DFT results

Task: estimate the RPA@r²SCAN result for ordered PbSi0.5Ge0.5O3 in Fm-3m.
Answer: energy of mixing ΔE_mix (reference states: PbSiO3 and PbGeO3, both in space group Pm-3m) -2.717 meV per atom